Computed values

When neutral B at an interstitial site (B(i)) in AlV2 in No. 139 (27 atoms/cell) is calculated with hybrid DFT (HSE06), the DOS near EF (about ±0.4 eV) is 0.506 states/eV per atom.
We ran DFT (PBEsol) on a (11-20)-oriented surface of HgCd4STe4 in No. 160 (d_slab = 9.0 Å) and found that its surface energy γ is 0.22 J/m^2.
When a (11-20) film of Cs2KI3 (about 10 Å thick ({110} on the underlying cubic axes), with Tl for the outermost Cs) is calculated with hybrid DFT (HSE06), the CBM depth below vacuum is 2.15 eV.
When a (10-10)-oriented surface of In2TaTi3 in No. 164 (d_slab = 12.1 Å) is calculated with DFT (PBEsol), the surface energy γ is 2.02 J/m^2.
When a neutral O vacancy (V(O)) (site 1 of 7) in cadmium diphosphate in No. 2 (44 atoms/cell) is calculated with DFT (r2SCAN), the average outward relaxation of the first-neighbor shell around the defect is -0.237 Å and the maximum displacement of a host atom from its unrelaxed position is 0.327 Å.
We ran DFT (r2SCAN) on Bi-site Fe (Fe(Bi)) in BiSr3O6 in No. 148 (1 out of 4) and found that its DOS near EF (about ±0.4 eV) is 0.514 states/eV per atom, its spin polarisation in the vicinity of the Fermi level is -56.47 %, its total magnetization of the cell is 6.999 Bohr magnetons and its highest spin moment of any atom is 2.346 Bohr magnetons.
We ran vdW-DF-cx on Hg substituting for Ga (5-fold site) in CaPt4Ga6 in P-6m2 (1 in 18) and found that its DOS near EF (about ±0.4 eV) is 0.368 states/eV per atom.
When a neutral Ca vacancy (V(Ca)) in calcium nitride bromide in No. 166 (28 atoms/cell) is calculated with PBE0@PBE, the theoretical max. energy gap near EF is 2.386 eV, the theoretical electronic gap between occupied and empty levels is 1.602 eV, the total magnetization of the cell is 2 Bohr magnetons and the highest spin moment of any atom is 0.190 Bohr magnetons.